{"compound": "CdZn2TeIBr3", "space_group": "Imm2", "method": "HSE06", "theoretical lowest direct bandgap [eV]": 2.52}
{"compound": "Sm3IrO7", "space_group": "P212121", "method": "HSE06", "remark": "4f levels left out", "theoretical lowest direct bandgap [eV]": 1.68}